Computed values

Task: estimate the HSE06+D3 result for Ga4TeSeS2 (Cm).
Answer: average volume per atom 25.4 Å^3/atom

Q: What does PET-OMat-S (machine-learned potential) give for Ti₄InSiC₂ (P6̄m2)?
A: The C44 is 95.88 GPa, the Poisson's ratio (Voigt–Reuss–Hill average) is 0.216, the isotropic aggregate VP is 7.162 km/s, the polycrystalline transverse sound velocity is 4.308 km/s and the θD from the mean sound velocity is 587.4 K.

Q: What does PET-OMAD-S (machine-learned potential) give for Sn₄S₃Te (C2/m)?
A: The average volume per atom is 25.4 Å^3/atom.

Q: What does PBEsol give for layered perovskite K₂SrTa₂O₇ (under an applied pressure of 6 GPa)?
A: The min. optical phonon freq. at Γ (imag. as negative) is 68.63 1/cm, the average high-frequency dielectric constant is 4.234, the isotropically averaged refractive index n(λ → ∞) is 2.058 and the Δn (ne − no) is -0.118.

Q: What does PBEsol give for YScIn₂N₄ (R3̄m) (uniaxial [0001] strain of -0.8%)?
A: The unit-cell parameter a is 3.333 Å, the c is 31.25 Å, the density is 6.951 g/cm^3, the mean distance to the closest neighbouring atom is 2.312 Å, the shortest center-to-vertex distance in the Sc coordination polyhedron is 2.267 Å and the largest Sc–ligand distance in the first coordination shell is 2.267 Å.

Q: What does WC give for Mg₂Sc₆NO (Fm3̄m)?
A: The average volume per atom is 17.8 Å^3/atom.

Task: estimate the rev-vdW-DF2 result for Be₃Zn₃S₅Se (P3m1) ((0001) biaxial strain, ε = +1%).
Answer: computed lowest direct band-gap energy E_dir 2.256 eV

Task: estimate the GLLB-SC result for MgCN₂ (magnesium cyanamide) (R3̄m) (uniaxial [112̄0] strain of -1.6%).
Answer: computed E_gap 6.20 eV

Q: What does mBEEF give for NaMg₄As₃ (R3̄m)?
A: The E_form is -0.72 eV atom⁻¹.

Task: estimate the r2SCAN result for Ti3MoAl2C2 (P3m1).
Answer: density 4.850 g/cm^3, mean distance to the closest neighbouring atom 2.280 Å, unit-cell parameter a 3.035 Å, c 13.63 Å and average of the 3 shortest interatomic distances from the Mo site 2.124 Å

Q: What does N12 give for Nb₂Mo₃ (I4/mmm)?
A: The N(E) within ~0.2 eV of EF is 0.548 states/eV per atom.

Task: estimate the r2SCAN result for HfSnS4 (I-4).
Answer: E_form -0.93 eV atom⁻¹

Task: estimate the vdW-DF result for Mg₂Y₂AgAu₃ (I4mm).
Answer: E_form -0.64 eV atom⁻¹

Q: What does PBEsol give for In₂Ga₂S₂TeSe (Pm) (remark: doubtful)?
A: The average high-frequency dielectric constant is 12.47 and the isotropically averaged refractive index n(λ → ∞) is 3.531.

Task: estimate the HSE06 result for Ga8PAs5Sb2 (R3m) (on the lattice of Al8PAs5Sb2).
Answer: computed E_gap 0.30 eV

Q: What does AM05 give for hexagonal Pd2Ge (P-62m) (+2% biaxial strain in the (0001) plane)?
A: The N(E) within ~0.2 eV of EF is 0.247 states/eV per atom.

Task: estimate the rVV10 result for HfTiS₂Se₂ (C2/m).
Answer: compression modulus 38 GPa

Q: What does PBEsol give for MgZnHfTiN₄ (P2/m) (remark: doubtful: two programs disagree under PBEsol)?
A: The hole effective mass mh* harmonically averaged over directions is 0.408 m_0.

Q: What does r2SCAN give for CdGa₂S₃Se (P1) (remark: without LO-TO splitting)?
A: The top zone-centre optical mode is 355 1/cm.

Task: estimate the rev-vdW-DF2 result for Hf₂SiPTe₂ (P4̄m2).
Answer: average volume per atom 22.5 Å^3/atom

Q: What does r2SCAN give for HfGaAl (P6̄m2)?
A: The average volume per atom is 17.1 Å^3/atom.

Task: estimate the HSE12s result for Cs₂Hg₃Hf₂S₈ (P1̄).
Answer: computed lowest direct band-gap energy E_dir 3.136 eV

Q: What does HSE06+BSE give for K2ClBr (R-3m)?
A: The electron–hole binding energy of the lowest direct excitonic state is 0.993 eV, the lowest bright exciton energy is 4.715 eV and the refractive index at 589 nm including excitonic effects is 1.746.

Q: What does PBEsol give for Zn₂SnPbSb₄ (I4̄) (remark: without LO-TO splitting)?
A: The top zone-centre optical mode is 201 1/cm.

Task: estimate the HSE06 result for LuAlO₃ (LuAP) (P2₁/m).
Answer: computed lowest direct band-gap energy E_dir 6.064 eV

Task: estimate the HSE06 result for chalcopyrite copper indium sulfide ((001) biaxial strain, ε = +1.5%).
Answer: computed lowest direct band-gap energy E_dir 1.171 eV
Experimentally, unstrained CuInS2 (chalcopyrite, I-42d) has a band gap of 1.53 eV.

Q: What does r²SCAN+rVV10 give for Sr₃In (P4/mmm)?
A: The E_form is -0.28 eV atom⁻¹.

Q: What does HSE06 give for SrGe₅Te₆ (C2/m)?
A: The conduction-band effective mass is 0.13 m_0.

Q: What does HSE06 give for B₂AsSb (R3m) (+3% [11̄00] uniaxial strain, lateral dimensions fixed)?
A: The computed E_gap is 1.15 eV.

Q: What does HSE06 give for CaIn₂Zn₂ (Fmmm)?
A: The average volume per atom is 23.0 Å^3/atom.

Task: estimate the r2SCAN result for GeSiN₂O (Cc).
Answer: average volume per atom 12.8 Å^3/atom

Task: estimate the vdW-DF3-opt2 result for Cs2PbF6 (P-3m1) (at 6 GPa).
Answer: computed E_gap 3.65 eV